## α-cristobalite SiO2(101) with 4.9 NH2 per nm², gain peak (mostly the symmetric N-H stretch of hydrogen-bonded NH2 bonded to Si) in the infrared difference spectrum (after less before, reacting groups only, field normal to the surface, 20 cm-1 line width) of the step N-H* + Hf(NEtMe)4 → N-Hf(NEtMe)3* + HNEtMe, 1.6 nm² cell
r2SCAN+rVV10 results
remark: such values missed their lab check in r2SCAN+rVV10; one of several forms of this termination; the product may have lower forms
vibrational frequency in the harmonic approximation: 3412 cm⁻¹